{"formula": "β-Si3N4", "sg": "P63/m", "case": "B on Si's site, neutral, 1 unpaired electron", "xc": "r2SCAN meta-GGA", "on-site spring constant k_min of boron in the most compliant direction [eV/Å²]": 11.0, "on-site force constant of B along the intermediate principal axis [eV/Å²]": 23.5, "maximum principal value of the onsite force-constant tensor Φ_ii of the boron atom [eV/Å²]": 23.8}
{"formula": "α-Ga2O3", "sg": "R-3c", "case": "B on Ga's site, charge +4, B relaxed off the site", "xc": "DFT (PBEsol)", "remark": "rough, as an atom is too loosely held to be harmonic", "on-site spring constant k_min of boron in the most compliant direction [eV/Å²]": 17.2, "on-site force constant of B along the intermediate principal axis [eV/Å²]": 31.6, "maximum principal value of the onsite force-constant tensor Φ_ii of the boron atom [eV/Å²]": 40.3}